Simulation summary

Calculations on trigonal Y2PtTe2 (space group No. 164) with HSE06 yield a calculated electronic band gap of 0.09 eV.